With PBEsol, we obtain for one adsorbed zinc atom at a step with a triangular microfacet (B type) on the (111) surface of rhodium a distance to the nearest Rh atom (at the step's foot) of 2.50 Å, a Bader charge (at the step's foot) of 0.33 e and a magnitude of its Hirshfeld spin moment (at the step's foot) of 0.00 μB.